Simulation summary

Li2VNbSe6 [P4/m] by PET-OMat-S (machine-learned potential) => bulk modulus B0 56 GPa
Sb4S3Te3 [C2/m] by PET-OMat-S+D3(BJ) (machine-learned potential) => bulk modulus B0 32 GPa
bcc iron by EAM (force field) => bulk modulus B0 166 GPa; vs lab value: bulk modulus = 170 GPa (293 K)
WMoAl10 [P312] by EAM (force field) => bulk modulus B0 69 GPa
PtIrNi2Si2 [P3m1] by PET-OMat-S (machine-learned potential) => bulk modulus B0 167 GPa
TaMoN2 [Imm2] by MACE-MPA-0 (machine-learned potential) => bulk modulus B0 394 GPa
Mg3BIn [Pm-3m] by MACE-MPA-0 (machine-learned potential) => bulk modulus B0 56 GPa
WSi4C5 [R3m] by PET-OMat-S (machine-learned potential) => bulk modulus B0 213 GPa
CoZn5O6 [P3m1] by rigid-ion Morse (force field) => bulk modulus B0 145 GPa
PtCoSi2 [Pmn2_1] by MACE-MPA-0 (machine-learned potential) => bulk modulus B0 192 GPa
Al3PAs2 [Imm2] by SevenNet-0 (machine-learned potential) => bulk modulus B0 79 GPa
Cu [Fm-3m] by PBE+D3(BJ) => bulk modulus B0 158 GPa; vs lab value: bulk modulus = 140 GPa (cold-drawn)